First-principles data

| compound | symmetry | theory | result | experiment |
|---|---|---|---|---|
| Li3TaS4 | P2/c | hybrid DFT (HSE06) | calculated smallest valence-to-conduction band separation at the same k-point 2.36 eV; volumetric mass density 4.03 g/cm³; ΔE vs. competing phases -38 meV atom⁻¹ | - |
| Fe<sub>2</sub>CoSi | P4/nmm, no. 129 | DFT (r2SCAN) | E<sub>f</sub> -0.33 eV/atom | - |
| Ac<sub>4</sub>Cu<sub>3</sub>IrO<sub>12</sub> | P-1, no. 2 | DFT (r2SCAN) | volumetric mass density 9.72 g/cm³; cohesive energy per atom 5.64 eV/atom; electronic DOS g(E<sub>F</sub>) 0.112 per eV per atom | - |
| RbAu2Br7 | C2 | r2SCAN+rVV10 | volumetric mass density 5.22 g/cm³; ΔE vs. competing phases 52 meV atom⁻¹; cohesive energy per atom 2.41 eV/atom | - |
| Sr<sub>3</sub>RhO<sub>6</sub> | R-3c, no. 167 | DFT (r2SCAN) | calculated VBM–CBM gap 0.87 eV | - |
| WCl<sub>6</sub> | R3m, no. 160 | r2SCAN+rVV10 | E<sub>f</sub> -0.94 eV/atom | WCl6 (R-3): formation enthalpy -602.5 kJ/mol (298 K) |
| Sr2P2S6 | P21/c | DFT (r2SCAN) | E<sub>f</sub> -1.33 eV/atom | - |
| Cs<sub>5</sub>Cu<sub>4</sub>O<sub>9</sub> | Immm, no. 71 | DFT (r2SCAN) | volumetric mass density 4.32 g/cm³; ΔE vs. competing phases 51 meV atom⁻¹; cohesive energy per atom 3.57 eV/atom | - |